Computed values

r²SCAN run on cubic Ru2Y in Fd-3m finished: D(E_F) = 0.86 per eV per atom
r²SCAN run on monoclinic Sn2Au4Sr3 in C2/m finished: D(E_F) = 0.47 per eV per atom
r2SCAN+rVV10 run on monoclinic UNa2Po3 in C2/m finished: D(E_F) = 0.20 per eV per atom
r²SCAN run on monoclinic Pd7Y3 in C2/m finished: D(E_F) = 0.32 per eV per atom